Computed values

formula  symmetry  system  functional  remark  result
LiNbCl<sub>6</sub> (lithium hexachloroniobate)  R-3, rhombohedral  H<sub>i</sub> defect  r2SCAN+rVV10 with HSE06 band edges  further charges may be stable; The perfect crystal gains by a distortion that a defect or a carrier set off in another calculation, so it is probably unstable at 0 K, and these numbers are for the undistorted form  no. of unpaired e⁻ (charge +1) 0.00; no. of unpaired e⁻ (charge 0) 1
PrOBr  P4/nmm  Br on O's site  r2SCAN+rVV10 with HSE06 band edges  further charges may be stable  no. of unpaired e⁻ (charge +1) 0.00; no. of unpaired e⁻ (charge 0) 1
AlF3  Cmcm  S on F's site, site 16h at 0.18 0.11 0.53  r2SCAN with HSE06 band edges  further charges may be stable  no. of unpaired e⁻ (charge +3) 0.00; no. of unpaired e⁻ (charge +2) 1; no. of unpaired e⁻ (charge +1) 0.00; no. of unpaired e⁻ (charge 0) 1; no. of unpaired e⁻ (charge -1) 0.00
AgC<sub>3</sub>O<sub>5</sub>N<sub>5</sub>  P2<sub>1</sub>/c, monoclinic  V<sub>O</sub> defect, site 4e at 0.1 0.66 0.47  r2SCAN with HSE06 band edges  Its formation energy is below zero at every Fermi level, so either the crystal takes up this defect in bulk, or a competing phase that would limit it isn't listed  no. of unpaired e⁻ (charge +1) 1; no. of unpaired e⁻ (charge 0) 0.00
Ca3Si8P14  P21/c  N on P's site, site 4e at 0.42 0.68 0.72  r2SCAN with HSE06 band edges  -  no. of unpaired e⁻ (charge +1) 1; no. of unpaired e⁻ (charge 0) 0.00; no. of unpaired e⁻ (charge -2) 0.00
CaTa2O(P4O13)(P2O7)  C2/m  Ta on Ca's site  r2SCAN with HSE06 band edges  further charges may be stable  no. of unpaired e⁻ (charge +3) 0.00; no. of unpaired e⁻ (charge +2) 1
BeHgTe2  I-42d, tetragonal  tellurium self-interstitial (Te_i)  r2SCAN+rVV10 with HSE06 band edges  -  no. of unpaired e⁻ (charge +2) 0.00; no. of unpaired e⁻ (charge +1) 1; no. of unpaired e⁻ (charge 0) 0.00; no. of unpaired e⁻ (charge -2) 0.00
ordered Mg<sub>0.5</sub>Cd<sub>0.5</sub>O  R-3m, rhombohedral  V<sub>Mg</sub> defect  r2SCAN with HSE06 band edges  -  no. of unpaired e⁻ (charge +2) 0.00; no. of unpaired e⁻ (charge -1) 1; no. of unpaired e⁻ (charge -2) 0.00
GaS  P-6m2  Cl on S's site, site 2i at 2/3 1/3 0.15  r2SCAN+rVV10 with HSE06 band edges  -  no. of unpaired e⁻ (charge +1) 0.00; no. of unpaired e⁻ (charge 0) 1; no. of unpaired e⁻ (charge -1) 0.00
Ba<sub>2</sub>Cu<sub>2</sub>Cd<sub>2</sub>S<sub>5</sub>  C2/m, monoclinic  Cd<sub>Ba</sub> defect  r2SCAN with HSE06 band edges  -  no. of unpaired e⁻ (charge +1) 1; no. of unpaired e⁻ (charge 0) 0.00; no. of unpaired e⁻ (charge -1) 1; no. of unpaired e⁻ (charge -2) 0.00
CrVO4-type indium(III) phosphate  -  Sn<sub>In</sub> defect  r2SCAN with HSE06 band edges  -  no. of unpaired e⁻ (charge +1) 0.00; no. of unpaired e⁻ (charge 0) 1; no. of unpaired e⁻ (charge -1) 0.00
ScInS<sub>2</sub>  R-3m, rhombohedral  Ni<sub>Sc</sub> defect  r2SCAN with HSE06 band edges  further charges may be stable  no. of unpaired e⁻ (charge -1) 2; no. of unpaired e⁻ (charge -3) 0.00